DFT results

Within r²SCAN+D3(BJ), Bi_Te in BaH2TeO2F4 [Pmn21, no. 31] (site fraction 1/4) is found to have a cell spin magnetic moment of 1 Bohr magnetons and a max. atomic spin moment ms of 0.157 Bohr magnetons. Within TASK, a neutral Ta-on-In antisite in InTaO4 [Pnc2] (24-atom cell) is found to have a cell spin magnetic moment of 2 Bohr magnetons and a max. atomic spin moment ms of 0.859 Bohr magnetons.